| Formula | Space group | Functional | ρ_calc [g cm⁻³] | E_hull (compound itself excluded from the hull) [meV/atom] | Cohesive energy [eV atom⁻¹] |
|---|---|---|---|---|---|
| As2Se2S | R-3m | r2SCAN+rVV10 | 5.10 | 46 | 3.03 |